Computed values

Bi1 Cu2 K4 Sb1 [Amm2, No. 38] was studied in DD-RSH-CAM, where its computed largest eigenvalue gap in the neighborhood of the Fermi level equals 1.696 eV and its computed occupied-unoccupied gap equals 1.696 eV.

The (110) facet of Ag4 Al1 Zn5 [P4/mmm, No. 123] (7.9 Å thick) was studied in BEEF-vdW, where its density of electronic states g(E) within roughly 0.2 eV on either side of the Fermi level equals 0.336 states/eV per atom.